[vdW-DF-cx] Ru₂W₂CN (Pm): average DOS within approximately ±0.2 eV of the Fermi level = 0.507 states/eV per atom
[optB88-vdW] Ag₂Ti (P6/mmm): average DOS within approximately ±0.2 eV of the Fermi level = 0.918 states/eV per atom, average v_F = 3.566 10⁵ m/s
[GGA-PBEsol] PtCo₂Ti (P4/mmm) (remark: doubtful: the cells may be in different spin or electronic states, so their differences needn't come from the stated change): average DOS within approximately ±0.2 eV of the Fermi level = 1.050 states/eV per atom, average v_F = 2.373 10⁵ m/s
[GGA-PBEsol] TiB₃N₄ (Pm): average DOS within approximately ±0.2 eV of the Fermi level = 0.206 states/eV per atom, modulus of rigidity (Hill average) = 168.7 GPa, aggregate Young's modulus Y (VRH) = 415.3 GPa, Hill-averaged Poisson ratio = 0.231, aggregate compressional wave velocity V_P = 11.44 km s⁻¹, isotropic aggregate V_S = 6.762 km s⁻¹
[M06-SX] Pd₅MgSe (P4/mmm): average DOS within approximately ±0.2 eV of the Fermi level = 0.211 states/eV per atom
[HSE12s] CuBaGe₃ (I4mm): average DOS within approximately ±0.2 eV of the Fermi level = 0.179 states/eV per atom
[r²SCAN] Si₄C₃Ge (P4̄3m), at 1.5 gigapascals: average DOS within approximately ±0.2 eV of the Fermi level = 0.115 states/eV per atom
[LDA] NiPdTe₄ (P2/m): average DOS within approximately ±0.2 eV of the Fermi level = 0.455 states/eV per atom
[r2SCAN+D3(BJ)] Sn₃Se₄Te₂ (P3m1), at 2 gigapascals: average DOS within approximately ±0.2 eV of the Fermi level = 0.153 states/eV per atom
[r2SCAN+rVV10] V₂ZrS₄Se₂ (P3̄m1), under biaxial strain of -2.25% in the (0001) plane, other dimensions fixed: average DOS within approximately ±0.2 eV of the Fermi level = 0.327 states/eV per atom, near-E_F spin polarization = 79.84 %, maximum local spin moment = 1.221 μ_B, E_strained − E_unstrained = 10.47 meV per atom, mean in-plane stress (negative in compression) = -3.958 GPa
[WC] PdPtNi2GeSi (P4mm), -2.4% uniaxial strain along [110]: average DOS within approximately ±0.2 eV of the Fermi level = 0.190 states/eV per atom
[r2SCAN+D3(BJ)] Pt2AgCu3 (P4/mmm): average DOS within approximately ±0.2 eV of the Fermi level = 0.420 states/eV per atom
[GGA-PBEsol] TiO (P-62m): average DOS within approximately ±0.2 eV of the Fermi level = 0.152 states/eV per atom, directionally averaged bare plasma frequency = 2.053 eV, free-carrier plasma energy in the ab plane = 2.010 eV, intraband plasma energy for polarisation parallel to the c axis = 2.135 eV, ρ × λ (directional average) = 47.05 10⁻¹⁶ Ω m², ab-plane ρ × λ = 45.92 10⁻¹⁶ Ω m²
[MS-PBEl] TiRh4Zn2Ga (P4/mmm): average DOS within approximately ±0.2 eV of the Fermi level = 0.207 states/eV per atom
[r2SCAN+SOC] InGeSb (R-3m): average DOS within approximately ±0.2 eV of the Fermi level = 0.136 states/eV per atom
[r2SCAN+rVV10] CaCu2SiAs (I4mm): average DOS within approximately ±0.2 eV of the Fermi level = 0.200 states/eV per atom
[AM05] Al₃Rh₂Ru (P4/mmm), lattice parameters set to RuCo₂Al₃ values: average DOS within approximately ±0.2 eV of the Fermi level = 0.239 states/eV per atom
[HSEsol] rock-salt ScS (Fm-3m), +1.2% uniaxial strain along [110]: average DOS within approximately ±0.2 eV of the Fermi level = 0.404 states/eV per atom, average v_F = 9.389 10⁵ m/s, E_strained − E_unstrained = 1.068 meV per atom, axial stress under uniaxial loading (tensile positive) = 1.554 GPa
[HISS+SOC] beta-Sn (I4₁/amd): average DOS within approximately ±0.2 eV of the Fermi level = 0.402 states/eV per atom, average v_F = 14.43 10⁵ m/s
[HSE] Ag₂LaSrAs₂ (P3̄m1), lattice parameters set to SrLaAg₂Sb₂ values: average DOS within approximately ±0.2 eV of the Fermi level = 0.375 states/eV per atom
[r²SCAN] Ga₅ZnSc (P4/mmm): average DOS within approximately ±0.2 eV of the Fermi level = 0.315 states/eV per atom
[GGA-PBEsol] RuMn₂Si (Pmmm) (remark: doubtful): average DOS within approximately ±0.2 eV of the Fermi level = 0.596 states/eV per atom, average v_F = 2.393 10⁵ m/s, near-E_F spin polarization = 88.51 %, modulus of rigidity (Hill average) = 134.9 GPa, aggregate Young's modulus Y (VRH) = 340.8 GPa, maximum local spin moment = 2.725 μ_B
[HSE] Ti3Pt (Pm-3n), +1% biaxial strain in the (111) plane: average DOS within approximately ±0.2 eV of the Fermi level = 0.851 states/eV per atom, E_strained − E_unstrained = 1.687 meV per atom, mean in-plane stress (negative in compression) = 1.628 GPa
[rSCAN] ordered Sn₀.₁₂₅Si₀.₃₇₅Ge₀.₅ (P3m1), at 1.5 gigapascals: average DOS within approximately ±0.2 eV of the Fermi level = 0.077 states/eV per atom